Calculated properties

Compound; Symmetry; Case; Method; Remark; Result
WSe₂, 6 layers, stacking sequence AbA/BcB/CaC/AbA/CaC/AbA; -; bottom-up stacking notation, uppercase anions; DFT (LDA); not checked against measurements; "average electrostatic potential at the atoms of layer 2 relative to those of layer 1 (layers numbered from the bottom) -52.4 mV; average electrostatic potential at the atoms of layer 3 relative to those of layer 2 (layers numbered from the bottom) -65.9 mV; average electrostatic potential at the atoms of layer 4 relative to those of layer 3 (layers numbered from the bottom) -62.7 mV; average electrostatic potential at the atoms of layer 5 relative to those of layer 4 (layers numbered from the bottom) 61.1 mV; average electrostatic potential at the atoms of layer 6 relative to those of layer 5 (layers numbered from the bottom) -76.4 mV"
gas-phase dissociation As(OH)(OiPr)2⁺ → As(OiPr)2 + OH⁺; -; -; ωB97M-V//ωB97X-D3(BJ); not checked against measurements; energy of dissociation at 0 K 7.95 eV
perovskite cell of 8 BaTiO₃ units with co-substitution of 6 Ba by La and 6 Ti by Al; -; one quasi-random cell, stress-free, space group Ama2, pseudocubic axes a ≤ b ≤ c; r2SCAN+rVV10; this method missed its lab check; "soft-mode frequency (E ∥ a) 168 1/cm; soft-mode frequency ωs in the b direction 172 1/cm; soft TO mode frequency for E ∥ c 172 1/cm; Δε_soft/ε_ion along a 0.45; Δε_soft/ε_ion along b 0.24; relative weight of the soft mode in the phonon part of the permittivity (E ∥ c) 0.24"
amorphous In-Ga oxide (In:Ga = 3:1); -; "O atom (neighbours In at 2.09 Å (which has 5 O), In at 2.11 Å (6 O), In at 2.27 Å (6 O), In at 2.40 Å (6 O); 2.71 Å from the defect) at interstitial H (charge -1; as H on metal; nearest metals Ga at 1.6 Å, In at 2.4 Å, In at 3.1 Å, In at 3.3 Å and Ga at 3.6 Å)"; HSE06 on r2SCAN geometries; "such values missed their lab check; a learned potential made the glass; usually not the lowest form at this charge; includes a lasting rearrangement of the glass"; "oxygen-17 quadrupolar coupling C_Q -2.15 MHz; quadrupolar asymmetry 0.51"
amorphous In-Ga-O with In:Ga = 2:1; -; "In atom (bonded to 6 O; to 5 O without the defect; 2.62 Å from the defect) at an O vacancy holding two H (charge 0; as two H on metals; the missing O was bonded to 2 In and 2 Ga; nearest metals In at 1.9 Å, Ga at 2.1 Å, In at 2.1 Å, Ga at 2.9 Å and Ga at 3.4 Å)"; HSE06 on r2SCAN geometries; "such values missed their lab check, which had only other elements; a learned potential made the glass; includes a lasting rearrangement of the glass"; ¹¹⁵In nuclear quadrupole coupling constant (C_Q) 172 MHz
amorphous In-Zn-O with In:Zn = 5:1; -; "In atom (bonded to 6 O; 3.84 Å from the defect) at an O vacancy (charge +2; the missing O was bonded to 2 In and 2 Zn; nearest metals Zn at 2.3 Å, In at 2.4 Å, In at 2.4 Å, Zn at 2.7 Å and In at 3.8 Å)"; HSE06 on r2SCAN geometries; "such values missed their lab check, which had only other elements; a learned potential made the glass"; ¹¹⁵In nuclear quadrupole coupling constant (C_Q) 188 MHz
initially bare α-MoO3(010), after adsorbing 10.8 HF per nm²; -; removal of one surface atom as H2O(g), 1.29 nm² cell; RPBE//r2SCAN+rVV10; "not checked against measurements; a rebuilt layer, which a real surface needn't reach; an upper bound; the slab may be too thin"; ΔE_removal at the most favorable site found, with any ligands drawn from the surface 0.52 eV
F-43m InAs host with calcium incorporated at 1.56% of the indium lattice positions (2.8×10²⁰ cm⁻³); -; neutral dopants in a periodic supercell, lattice constants fixed at the undoped r2SCAN+rVV10 values, without SOC; TASK on r2SCAN geometries; not checked against measurements; number of free holes per dopant atom 1
amorphous SiO₂ with a surface OH density of 4.1 nm⁻²; -; "surface O atom (bonded to Si, and to Nb of the adsorbate; 0.2 Å below the adsorbate-free surface's top heavy atom) beside the adsorbed product of the step O-H* + O-NbF4* → (O)2NbF3* + HF (earlier: NbF5 monomer binds at O-H and loses F as HF), surface coverage 0.69 nm⁻²"; r2SCAN ΔSCF on r2SCAN+rVV10 geometries; "its lab check passed, but had no case like this; one small patch, and a learned potential made the glass; the surface is metastable, as it has a lower form; the product may have lower forms"; "binding energy Eb of the oxygen 1s level with respect to the vacuum level of the surface without adsorbates (calibrated to one measured line) 538.12 eV; O 1s binding energy shift relative to the substrate peak -0.09 eV; initial-state term of ΔEB(O 1s) relative to the substrate line 0.52 eV; final-state (screening) contribution to the O 1s binding energy shift from the substrate line -0.61 eV"
aqueous cleavage of the Si-O bond of Si(OH)3-OSO2OH (a cluster model of SiO2 in sulfuric acid) by OH⁻ with N(CH3)4⁺; -; extra explicit H2O: 3, etchant: 1 mol/L, preassociated, mechanism: associative; ωB97M-V/C-PCM//B3LYP-D4; "this method missed its lab check; no saddle was found, so a constrained structure stands in for it"; free-energy change from the separated reactants to the second transition state (Si–O bond scission accompanied by hydrogen transfer) at 25 °C -92.8 kJ/mol
normal Si-Si bond near the SiO₂/Si₀.₅Ge₀.₅(001) interface (relaxed Si₀.₅Ge₀.₅); -; 0.7 Å into the Si0.5Ge0.5 from interface 2, total charge 0, reaction: Si-Si + H2 → Si-H + H-Si; RPBE + transition-state theory with a kT/h prefactor; "one path at one site in one model; not checked against measurements"; "order of magnitude, log10(k/s⁻¹), of the forward rate with zero-point vibrational energy correction at 125 °C -10.9; order of magnitude, log10(k/s⁻¹), of the forward rate with zero-point vibrational energy correction at 400 °C -1.0; log10 of the ZPE-corrected reverse rate constant in s⁻¹ at 125 °C 1.9; log10 of the ZPE-corrected reverse rate constant in s⁻¹ at 400 °C 6.6"
reaction Si₃H₈* → SiH₃SiH₂* + SiH₃* on Si-terminated C54-TiSi₂(111) precovered with 10.3 CH₃ per nm²; -; 1.36 nm² surface supercell; r2SCAN+rVV10//rev-vdW-DF2; "the same calculation in rev-vdW-DF2 missed its lab check on clean surfaces' barriers; the surface itself rearranges; it may split as it lands; the layer has a lower arrangement that the search missed; may include a further rebuilding of the surface; only an estimate, as no saddle converged"; activation energy from the adsorbed reactant 3.14 eV
cubic Sc2O3; Ia-3; N on O's site, charge -1, C1 symmetry, local vibrational mode: the only one; RPBE at r2SCAN's lattice; "its lab check passed, but had no case like this; may lie within the host's longitudinal optical band"; harmonic frequency ω 730 1/cm
pre-reaction complex of the gas-phase ligand exchange RuHCl₃ + BH₃ → RuH₂Cl₂ + BH₂Cl; -; singlet state; PBE0-D3(BJ)//ωB97X-D3(BJ); "not checked against measurements; a ground state's spin is unsure"; relative enthalpy ΔH at 298 K (isolated reactants taken as zero) -71.3 kJ/mol
homogeneous gas-phase protolytic reaction between RhClF₂ and HF producing RhF₃ and HCl; -; -; collision-limit rate theory on PBE0-D3(BJ)//ωB97X-D3(BJ); "the same calculation in ωB97M-V missed its lab check on rates; no saddle was found, and the real rate may be far lower"; "log10 of an upper limit on the rate constant (cm³ molecule⁻¹ s⁻¹) at 100 °C in the high-pressure limit -21.6; log10 of an upper limit on the rate constant (cm³ molecule⁻¹ s⁻¹) at 200 °C in the high-pressure limit -19.0; log10 of an upper limit on the rate constant (cm³ molecule⁻¹ s⁻¹) at 300 °C in the high-pressure limit -17.2; log10 of an upper limit on the rate constant (cm³ molecule⁻¹ s⁻¹) at 400 °C in the high-pressure limit -16.0"
the reaction cyclo[C(CH2O)CHCHCHCH]* → cyclo[C(CH2)CHCHCHCH]* + O* on Ir(100); -; -; r2SCAN+rVV10//rev-vdW-DF2; "the same calculation in rev-vdW-DF2 missed its lab check; the barrier may be too low, as DFT didn't follow the whole path"; activation energy from the adsorbed reactant 1.03 eV
ligand redistribution Pt(CH₂CHCH₂)₂(g) + Ga(CH₃)₃(g) → Pt(CH₂CHCH₂)(CH₃)(g) + Ga(CH₂CHCH₂)(CH₃)₂(g); -; -; transition-state theory with Eckart tunneling on r2SCAN-D4//ωB97X-D3(BJ); "not checked against measurements; a lower saddle may exist"; "log10 rate constant (cm3 molecule-1 s-1, 100 °C, high-P limit) -24.1; log10 rate constant (cm3 molecule-1 s-1, 200 °C, high-P limit) -20.6; log10 rate constant (cm3 molecule-1 s-1, 300 °C, high-P limit) -19.1; log10 rate constant (cm3 molecule-1 s-1, 400 °C, high-P limit) -18.5"
wurtzite aluminum nitride; -; N vacancy defect neighboring a S substitutional on N, charge +1, spin 1/2, about C1 symmetry, nucleus: Al with 3 N at 1.87 to 1.89 Å, 3.12 Å from the atom with the most spin; DD-PBE0 on HSE06 geometries; the isotropic part lacks core polarization; "isotropic ²⁷Al HFCC 157 MHz; ²⁷Al anisotropic hyperfine constant b (A∥ = a + 2b) 13.4 MHz"
4H-SiC; P63mc; B on C's site next to Cl on C's site, 4H polytype, charge +1, spin 1/2, on the hexagonal site of C and the quasi-cubic site of C, about Cs symmetry, nucleus: Si with 4 C at 1.88 to 1.91 Å and 1 Si at 2.61 Å, 2.61 Å from the atom with the most spin; DD-PBE0 on HSE06 geometries; "rough, as it's sensitive to the k-mesh; the isotropic part lacks core polarization"; "isotropic part of the ²⁹Si hyperfine tensor -13.9 MHz; ²⁹Si anisotropic hyperfine parameter b (with A∥ = a + 2b) -1.14 MHz"
tungsten (W); Im-3m; atomic fluorine adsorbed on the (110) surface, F adsorbed in the middle of the terrace on unreconstructed vicinal (5 4 -1), binding to 3 terrace W, 11.6 Å wide terraces, one F every 8.2 Å along the [1-11] step direction; DFT-PBEsol; -; "height relative to the unrelaxed terrace 1.44 Å; minimum F-W distance 2.12 Å"
interstitial H in amorphous In-Hf-Zn oxide (In:Hf:Zn = 3:1:2); -; 145-atom sample no. 6; HSE06 + transition-state theory with r2SCAN prefactors; "a learned potential made the glass; the activation energy is too high, to judge by measurements on In-Ga-Zn oxides; corrected for the glass's own relaxation"; "base-10 logarithm of the defect diffusivity in cm²/s at 100 °C in the +1 charge state -23.4; base-10 logarithm of the defect diffusivity in cm²/s at 200 °C in the +1 charge state -18.6; base-10 logarithm of the defect diffusivity in cm²/s at 300 °C in the +1 charge state -15.5; base-10 logarithm of the defect diffusivity in cm²/s at 400 °C in the +1 charge state -13.4"
pristine anatase TiO₂(101); -; ordered monolayer of the sulfonic acid C10H5F17O3S (R-SO3H → RSO3* + H*, R = 1H,1H,2H,2H-perfluorodecyl, H* on a surface anion); rev-vdW-DF2; this kind of calculation missed its lab check; most favourable monolayer density in terms of energy per molecule (of 2.07, 2.58 and 3.45) 2.58 molecules/nm²
cation-codoped polar orthorhombic ZrO₂ containing La (6.25% of cation sites) and Ta (6.25% of cation sites); -; on a (001) polar-phase template at 0% epitaxial strain, in its own energetically favored orientation, one Zr₂₈La₂Ta₂O₆₄ quasirandom configuration; DFT (LDA); not checked against measurements; calculated electronic band gap (counting any defect levels) 3.6 eV
bare Ru(0001); -; "band of the in-plane vibration of H bonded to three Ru (the higher in wavenumber of 2 such; one mode per cell) at the reacting site after the step EtSH → SEt* + H* (EtSH dissociates at a bond to H), 1.0 nm² cell"; DFT-PBEsol; "not checked against measurements; the product may have lower forms"; IIR per cell (E ⊥ surface) 0.6 km/mol